Simulation summary

hybrid DFT (HSE06) predicts that the Lu$_{\mathrm{Hf}}$–Li$_{\mathrm{i}}$ complex in monoclinic hafnium(IV) oxide (charge +1, spin 1/2, about C1 symmetry, nucleus: O with 3 Hf at 2.06 to 2.14 Å, 2.65 Å from the atom with the most spin) has an isotropic ¹⁷O hyperfine coupling a of -6.52 MHz, an axial ¹⁷O hyperfine coupling b (A∥ = a + 2b) of -9.70 MHz, a quadrupole coupling eQVzz/h of ¹⁷O of 0.78 MHz, a field-gradient asymmetry η of 0.67, a net spin on the atom (in its Voronoi cell) of 0.054 electrons and a net s spin on the atom (in its PAW sphere) of 0.001 electrons.